Calculated properties

We ran PBEsol on r2SCAN+rVV10 geometries on a perovskite SrZrO₃ supercell of 8 formula units with 1 Zr replaced by Ga and another 1 by Ta (lowest-energy configuration found, zero stress, space group P1̄, pseudocubic axes with a ≤ b ≤ c) (remark: not checked against measurements) and found that its average BEC of Ta along a is 7.10 e, its average Z*_bb(Ta) is 7.20 e, its average Born effective charge of Ta along the c axis is 6.44 e, its average BEC of Ga along a is 3.86 e, its average Z*_bb(Ga) is 3.90 e and its average Born effective charge of Ga along the c axis is 4.14 e.
When perovskite BaZrO3 with 1 Sc for Zr and 1 Ta for Zr in 8 formula units (lowest arrangement found, stress-free, space group P4/mmm, pseudocubic axes a ≤ b ≤ c) is calculated with PBEsol on r2SCAN+rVV10 geometries (remark: not checked against measurements; its symmetry isn't settled), the average BEC of Ta along a is 7.20 e, the average Z*_bb(Ta) is 7.20 e, the average Born effective charge of Ta along the c axis is 6.85 e, the average BEC of Sc along a is 4.78 e, the average Z*_bb(Sc) is 4.78 e and the average Born effective charge of Sc along the c axis is 4.49 e.